Simulation summary

one adsorbed Nb atom at a close-packed step edge of Nb(110) / transition-state theory on r²SCAN+rVV10 with PBEsol's prefactor (remark: this method missed its lab check on barriers; the slab's magnetism may be an artefact) / step-edge diffusion hop rate per path along the lower side of the step at 25 °C: 2.3e+06 s⁻¹ / step-edge diffusion hop rate per path along the lower side of the step at 100 °C: 3.7e+07 s⁻¹ / step-edge diffusion hop rate per path along the lower side of the step at 250 °C: 8.5e+08 s⁻¹ / step-edge diffusion hop rate per path along the lower side of the step at 400 °C: 4.9e+09 s⁻¹
Cr monomer at an A step (square microfacet) on Ir(111) / transition-state theory on PBEsol with r²SCAN+rVV10's prefactor (remark: the same calculation in r2SCAN+rVV10 missed its lab check on barriers) / step-edge diffusion hop rate per path along the lower side of the step at 25 °C: 0.79 s⁻¹ / step-edge diffusion hop rate per path along the lower side of the step at 100 °C: 310 s⁻¹ / step-edge diffusion hop rate per path along the lower side of the step at 250 °C: 280000 s⁻¹ / step-edge diffusion hop rate per path along the lower side of the step at 400 °C: 1.2e+07 s⁻¹
one adsorbed aluminum atom at a step with a triangular microfacet (B type) on the (0001) surface of rhenium / transition-state theory on r²SCAN+rVV10 (remark: this method missed its lab check on barriers) / step-edge diffusion hop rate per path along the lower side of the step at 25 °C: 2e+06 s⁻¹ / step-edge diffusion hop rate per path along the lower side of the step at 100 °C: 3.6e+07 s⁻¹ / step-edge diffusion hop rate per path along the lower side of the step at 250 °C: 9.9e+08 s⁻¹ / step-edge diffusion hop rate per path along the lower side of the step at 400 °C: 6.2e+09 s⁻¹
one adsorbed chromium atom at a step with a triangular microfacet (B type) on the (111) surface of palladium / transition-state theory on RPBE with PBEsol's prefactor (remark: the same calculation in r2SCAN+rVV10 missed its lab check on barriers; the adatom is metastable, as it's lower once it enters or rearranges the surface; the slab's magnetism may be an artefact) / step-edge diffusion hop rate per path along the lower side of the step at 25 °C: 3.2e+06 s⁻¹ / step-edge diffusion hop rate per path along the lower side of the step at 100 °C: 5e+07 s⁻¹ / step-edge diffusion hop rate per path along the lower side of the step at 250 °C: 1.1e+09 s⁻¹ / step-edge diffusion hop rate per path along the lower side of the step at 400 °C: 6.3e+09 s⁻¹
Pd monomer at an A step (square microfacet) on Ru(0001) / transition-state theory on PBEsol (remark: the same calculation in r2SCAN+rVV10 missed its lab check on barriers) / step-edge diffusion hop rate per path along the lower side of the step at 25 °C: 260 s⁻¹ / step-edge diffusion hop rate per path along the lower side of the step at 100 °C: 30000 s⁻¹ / step-edge diffusion hop rate per path along the lower side of the step at 250 °C: 6.4e+06 s⁻¹ / step-edge diffusion hop rate per path along the lower side of the step at 400 °C: 1.3e+08 s⁻¹
one adsorbed indium atom at a step with a triangular microfacet (B type) on the (111) surface of silver / transition-state theory on RPBE with r²SCAN+rVV10's prefactor (remark: the same calculation in r2SCAN+rVV10 missed its lab check on barriers; only a scale, as the barrier is under 3 kT) / step-edge diffusion hop rate per path along the lower side of the step at 400 °C: 9.9e+10 s⁻¹
single Sn adatom at a close-packed step of fcc Co(100) / transition-state theory on r²SCAN+rVV10 with RPBE's prefactor (remark: this method missed its lab check on barriers) / step-edge diffusion hop rate per path along the lower side of the step at 25 °C: 1.6e+08 s⁻¹ / step-edge diffusion hop rate per path along the lower side of the step at 100 °C: 1e+09 s⁻¹ / step-edge diffusion hop rate per path along the lower side of the step at 250 °C: 8.5e+09 s⁻¹ / step-edge diffusion hop rate per path along the lower side of the step at 400 °C: 2.7e+10 s⁻¹
one adsorbed bismuth atom at a step with a triangular microfacet (B type) on the (0001) surface of zinc / transition-state theory on r²SCAN+rVV10 (remark: this method missed its lab check on barriers; the adatom is metastable, as it's lower once it enters or rearranges the surface) / step-edge diffusion hop rate per path along the lower side of the step at 25 °C: 4.8e+06 s⁻¹ / step-edge diffusion hop rate per path along the lower side of the step at 100 °C: 5.9e+07 s⁻¹ / step-edge diffusion hop rate per path along the lower side of the step at 250 °C: 1e+09 s⁻¹ / step-edge diffusion hop rate per path along the lower side of the step at 400 °C: 5.1e+09 s⁻¹